Formula, System, Method, Remark, Quadrupole coupling C_Q of ⁷¹Ga [MHz]
amorphous In-Ga-Zn oxide (In:Ga:Zn = 1:4:1), "Ga atom (bonded to 5 O at 1.82 to 1.99 Å), defect-free, quenched sample 5", r2SCAN with semicore states, "such values missed their lab check; a learned potential made the glass; the sign means little, as η is near 1", 17.7
amorphous gallium-zinc oxide (2:1 Ga:Zn), "Ga atom (bonded to 5 O; 3.98 Å from the defect) at an O vacancy (charge +2; the missing O was bonded to 3 Ga; nearest metals Ga at 2.5 Å, Ga at 3.3 Å, Zn at 3.3 Å, Zn at 3.4 Å and Ga at 3.5 Å)", HSE06 on r2SCAN geometries, such values missed their lab check; a learned potential made the glass; includes a lasting rearrangement of the glass, 21.5
amorphous Ga-Zn oxide (Ga:Zn = 5:1), "Ga atom (bonded to 5 O at 1.85 to 2.01 Å), defect-free, quenched sample 8", LAK on r2SCAN geometries, such values missed their lab check; a learned potential made the glass, 6.5